DFT results

| Crystal | Symmetry | System | Method | Remark | Result |
|---|---|---|---|---|---|
| Zr2Ni3Sn2 | R3m, No. 160 | neutral V_{Sn} defect (7-fold site), 28-atom supercell | r2SCAN | - | density of states within about 0.4 eV of the Fermi level 0.468 states/eV per atom |
| Mg7In | Fm-3m, No. 225 | - | optB88-vdW | doubtful | density of states within about 0.4 eV of the Fermi level 0.389 states/eV per atom |
| SrZn4Ge3 | P4/mmm | neutral Zn interstitial, 32-atom cell | r2SCAN+SOC | - | density of states within about 0.4 eV of the Fermi level 0.208 states/eV per atom |
| Pd3Ga | P6_3/mmc, No. 194 | - | r2SCAN | - | density of states within about 0.4 eV of the Fermi level 0.763 states/eV per atom; elastic constant C11 196.5 GPa; elastic constant C12 175.1 GPa; elastic constant C13 141.7 GPa; elastic constant C33 267.1 GPa; elastic constant C44 -6.17 GPa |